Li₃GdAs₂ in No. 164 | DFT (r2SCAN) | shear modulus of elasticity: 48 GPa | Young's modulus (Y): 113 GPa
Mn₆AlGe in No. 12, (112)-oriented surface | DFT (r2SCAN) | γ_surf: 1.45 J m⁻²
YRh₄Ge₆ in No. 121, interstitial Be atom | DFT (r2SCAN) | binding energy Eb of one inserted Be atom: -0.85 eV | ΔV_rel(Be_i): 3.5 Å³ | change in the cell's net magnetic moment due to a single beryllium interstitial: 0.00 μB
K₂LiAlP₂ in No. 72, (010)-oriented surface | band alignment in G0W0 (on r2SCAN's bands) | ionization energy (G0W0): 2.74 eV | E_vac − E_CBM (G_0W_0): -0.49 eV
W2Al3Ge in C2, (100) surface | DFT (r2SCAN) | γ_surf: 2.05 J m⁻²
CuMn2O5 in C2/c | r2SCAN+U+rVV10 | max. atomic moment: 2.59 μB | saturation magnetization: 0.75 T | magnetic energy difference ΔE = E_other − EFM (lowest-energy other order): -40 meV per magnetic atom
Sc₃AlO₆ in No. 148, (213̄4)-oriented surface | DFT (r2SCAN) | γ_surf: 1.51 J m⁻²
Cu₂HgGeTe₂S₂ in No. 42 | DFT (r2SCAN) | D_calc: 6.19 g/cc | decomposition energy (negative if stable): 81 meV/atom | cohesive energy per atom: 3.03 eV per atom
Ta₈Zn in No. 139 | DFT (r2SCAN) | D_calc: 15.86 g/cc | decomposition energy (negative if stable): 51 meV/atom | cohesive energy per atom: 7.17 eV per atom | Fermi-level density of states: 0.89 per eV per atom
Li₂Pt₃B in No. 212, (221)-oriented surface | DFT (r2SCAN) | γ_surf: 1.44 J m⁻²
Ca₂Ge₇O₁₆ in No. 117 | DFT (r2SCAN) | D_calc: 4.66 g/cc | decomposition energy (negative if stable): 2 meV/atom | cohesive energy per atom: 5.19 eV per atom
Li₄Sr₃La₅O₁₂ in No. 6 | r2SCAN+rVV10, for its lowest face | surface energy: 0.90 J m⁻² | electron work function: 2.47 eV